With DFT (PBEsol), we obtain for monoclinic ordered Ga0.4Al0.6As in Cm (remark: doubtful) a one-third of the trace of the high-frequency dielectric tensor of 10.98 and a long-wavelength index of refraction (isotropic average) of 3.313.
Calculations on trigonal ordered Al0.25Ga0.75SeF in P3m1 (with the lattice vectors of AlGa3S4F4) with DD-RSH-CAM yield a calculated smallest valence-to-conduction band gap at the same k-point of 4.803 eV.
With DFT (r2SCAN), we obtain for orthorhombic TaPt in Pmma a polycrystalline transverse sound velocity of 2.321 km s⁻¹ and an elastic Debye temperature θD of 305.9 K.
With PET-MAD-S 1.6 (machine-learned potential), we obtain for tetragonal ZrPt5Sb in P4/mmm a lowest zone-center optical phonon frequency (negative if imaginary) of 75.76 cm^-1.
With PET-OMAD-S (machine-learned potential), we obtain for orthorhombic NbNi3 in Fmmm a G_Hill of 98.63 GPa, a VRH-averaged elastic modulus E of 256.1 GPa, a C11 of 305.6 GPa, a C12 of 176.5 GPa, a C13 of 155.7 GPa and a C33 of 315.9 GPa.
Calculations on cubic LiYPdPb in F-43m with SevenNet-0 (machine-learned potential) yield a formation energy from the elements of -0.6 eV per atom.
With DFT (PBEsol), we obtain for tetragonal WRu3 in P4/mmm (remark: without LO-TO splitting) a highest Γ-point phonon frequency of 213 cm^-1.
With DFT (LDA), we obtain for monoclinic GaBrI2 in C2/m (at a pressure of 3 GPa) a calculated Eg of 1.8 eV.
Calculations on orthorhombic TiGeO4 in Cmmm with DFT (r2SCAN) yield a one-third of the trace of the high-frequency dielectric tensor of 5.380 and a long-wavelength index of refraction (isotropic average) of 2.319.
With DFT (LDA), we obtain for HfSn2Se5Te in Cm a density of states within about 0.2 eV of the Fermi energy of 0.252 states/eV per atom.
Calculations on tetragonal Mn2FeIn in P4/mmm with DFT (PBEsol) yield a volume per atom of 14 Å^3/atom.
Calculations on tetragonal Ga2Te5 (digallium pentatelluride) in I4/m ([001] axis strained uniaxially by -2.4%) with DFT (r2SCAN) yield a strain energy per atom of 3.572 meV atom⁻¹ and an applied uniaxial stress (σ > 0 for tension) of -1.439 GPa.